Simulation summary

When PoAl2S4 [I4/m] is calculated with optB88-vdW (remark: doubtful), the electron effective mass is 1.30 m_e. We ran r2SCAN on ordered Cd0.2Hg0.4Zn0.4Te [Imm2] and found that its hole mass (harmonic mean over directions) is 0.126 m_e.